transition-state theory on rev-vdW-DF2//r2SCAN+rVV10 predicts that the reaction OH* + APTES → C9H22NO3Si* + H2O (APTES = (3-aminopropyl)triethoxysilane) on amorphous SiO2 surface with an OH density of 4.1 nm⁻² (1.45 nm² slab cell, gas phase at 10 Pa) (remark: this method missed its lab check on sticking probabilities; a lower path may exist; one patch of a glass that a learned potential made; the slab has a lower form; with estimated vibrations) has a log k (base 10, k in s⁻¹) for the surface reaction from the adsorbed state at 250 °C of -2.9.